According to r²SCAN, AlLaO$_3$ [I4/mcm] has a net moment of 0.00 μB/atom. At the r²SCAN level, RuRbO$_2$ [Cmcm] shows a net moment of 0.00 μB/atom. According to r2SCAN+rVV10, hexagonal NiS has a net moment of 0.00 μB/atom. According to rev-vdW-DF2, La12Cu5Si3BSe12S16 [P1] has a net moment of 0.00 μB/atom.